Calculated properties

We ran LAK on r²SCAN geometries on a Ga atom (bonded to 4 O; 2.96 Å from the defect) at interstitial H (charge -1; as H on metal; nearest metals Zn at 1.6 Å, Zn at 1.8 Å, Ga at 2.8 Å, Ga at 3.0 Å and In at 3.1 Å) in a-InGaZnO₄ (cooling rate 3 K/ps) (remark: such values missed their lab check; a learned potential made the glass; usually not the lowest form at this charge) and found that its quadrupole coupling C_Q of ⁷¹Ga is 13.5 MHz.